Calculations on SiH₂I₂ adsorbed on the amorphous InGaZnO₄ surface carrying 6.9 OH per square nanometre (coverage 0.86 per nm², reacted: split into SiH2 (on O), I (on Zn) and I (on In), 2 I-Si bonds opened) with r²SCAN+rVV10 (remark: not checked against measurements; one small patch, and a learned potential made the glass; the surface is metastable, as it has a lower form; other products may be lower) yield a reactive adsorption energy relative to the gas-phase molecule (negative = exothermic) of -3.65 eV. Calculations on H2S adsorbed on bare Si(111), with adatoms and rest atoms (2×2) (coverage 0.65 per nm², reacted: split into SH (on Si) and H (on Si), 1 S-H bond opened) with RPBE-D3//r²SCAN+rVV10 (remark: the same calculation in r2SCAN+rVV10 missed its lab check; other products may be lower) yield a reactive adsorption energy relative to the gas-phase molecule (negative = exothermic) of -2.01 eV. With ωB97M-V//r²SCAN+rVV10, we obtain for (3-dimethylaminopropyl)dimethylindium adsorbed on bare β-Ga2O3(010) (coverage 0.73 per nm², reacted: split into InC6H15N (on Ga and O) and CH3 (on Ga), 1 In-C bond opened) (remark: not checked against measurements; the surface is metastable, as it has a lower form; other products may be lower) a reactive adsorption energy relative to the gas-phase molecule (negative = exothermic) of -3.63 eV. With HSE06-D3//r²SCAN+rVV10, we obtain for SiH3(NMe2) adsorbed on bare Cu2O(111) (coverage 0.81 per nm², reacted: split into SiC2H8N (on Cu and O) and H (on Cu), 1 Si-H bond opened) (remark: not checked against measurements; other products may be lower) a reactive adsorption energy relative to the gas-phase molecule (negative = exothermic) of -2.82 eV. With ωB97M-V//r²SCAN+rVV10, we obtain for acetylacetone (enol) adsorbed on dried amorphous SiO2, with strained, exposed Si and 1.4 free OH per nm² (coverage 0.69 per nm², reacted: split into C5H7O2 (on Si) and H (on O), 1 O-H bond opened) (remark: the same calculation in r2SCAN+rVV10 missed its lab check; one small patch, and a learned potential made the glass; the surface is metastable, as it has a lower form; other products may be lower) a reactive adsorption energy relative to the gas-phase molecule (negative = exothermic) of -2.65 eV. Calculations on H₂S adsorbate on bixbyite Y₂O₃(111) bearing 3.1 bridging F per nm² from fluorination (coverage 0.52 per nm², reacted: split into SH (on Y) and H (on O), 1 S-H bond opened) with RPBE-D3//r²SCAN+rVV10 (remark: not checked against measurements; other products may be lower) yield a reactive adsorption energy relative to the gas-phase molecule (negative = exothermic) of -1.59 eV. Calculations on MoO2Cl2 adsorbed on bare monoclinic HfO2(001) (coverage 0.95 per nm², reacted: split into MoO2Cl (on Hf and O) and Cl (on Hf), 1 Mo-Cl bond opened) with ωB97M-V//r²SCAN+rVV10 (remark: not checked against measurements; the surface is metastable, as it has a lower form; other products may be lower) yield a reactive adsorption energy relative to the gas-phase molecule (negative = exothermic) of -4.51 eV. Calculations on CO₂ on clean Mo(110) (coverage 0.89 per nm², reacted: split into O (on Mo) and CO (on Mo), 1 C-O bond opened) with vdW-DF2 (remark: the same calculation in r2SCAN+rVV10 missed its lab check; other products may be lower) yield a reactive adsorption energy relative to the gas-phase molecule (negative = exothermic) of -2.59 eV. Calculations on SiHCl₃ on clean anatase TiO₂(101) (coverage 0.86 per nm², reacted: split into SiHCl2 (on O and Ti) and Cl (on Ti), 1 Si-Cl bond opened) with rev-vdW-DF2//r²SCAN+rVV10 (remark: not checked against measurements; other products may be lower) yield a reactive adsorption energy relative to the gas-phase molecule (negative = exothermic) of -1.46 eV. With r²SCAN+rVV10, we obtain for HBr adsorbed on bare cubic TaN(100), distorted (coverage 0.65 per nm², reacted: split into Br (on Ta) and H (on Ta), 1 Br-H bond opened) (remark: this method missed its lab check; the thin slab distorts; the surface is metastable, as it has a lower form) a reactive adsorption energy relative to the gas-phase molecule (negative = exothermic) of -2.98 eV. With rev-vdW-DF2//r²SCAN+rVV10, we obtain for BCl3 adsorbed on bare Ge(100), with buckled dimers (p(2×2)) (coverage 0.78 per nm², reacted: split into BCl2 (on Ge) and Cl (on Ge), 1 B-Cl bond opened) (remark: the same calculation in r2SCAN+rVV10 missed its lab check; other products may be lower) a reactive adsorption energy relative to the gas-phase molecule (negative = exothermic) of -1.16 eV. With r²SCAN+rVV10, we obtain for adsorbed TiCl₄ on clean IrO₂(110) (coverage 0.83 per nm², reacted: split into TiCl3 (on Ir and O) and Cl (on Ir), 1 Ti-Cl bond opened) (remark: this method missed its lab check; the thin slab distorts; other products may be lower) a reactive adsorption energy relative to the gas-phase molecule (negative = exothermic) of -5.59 eV.